Sc8YInN10 (P-1) by MACE-MPA-0 (machine-learned potential) -> modulus of rigidity (Hill average) 140.2 GPa, aggregate Young's modulus Y (VRH) 332.9 GPa, Poisson's ratio (Hill) 0.187, longitudinal sound speed in the polycrystalline material 8.633 km/s, transverse acoustic velocity v_T in polycrystalline form 5.357 km/s, θ_D^el 769.0 K
Hf2SSe3 (P-3m1), P-3m1-ordered, unlike-pair fraction 12% by PBE+D3(BJ) -> calculated density 7.366 g/cc, average nearest-neighbor distance 2.637 Å, unit-cell parameter a 3.689 Å, unit-cell parameter c 23.95 Å